DFT results

When the initial uptake of bis(cyclopentadienyl)dihydridomolybdenum with no inhibitor on bare W(110) versus amorphous Si$_3$N$_4$ with 4.3 NH$_2$ and 4.3 NH per nm² (precursor at 10 Pa) is calculated with transition-state theory on r2SCAN+rVV10 (no better than guessing on published processes) (remark: this method missed its lab check on sticking probabilities; first steps on ideal surfaces, not a film's selectivity; one patch of a glass that a learned potential made; the slab has a lower form; this approach missed its lab check on selectivity; uptake on W(110) may be too high), the log10 of the uptake rate ratio of W(110) to Si$_3$N$_4$ at 150 °C is 21.8, the log10 of the uptake rate ratio of W(110) to Si$_3$N$_4$ at 250 °C is 18.7 and the log10 of the uptake rate ratio of W(110) to Si$_3$N$_4$ at 350 °C is 16.6.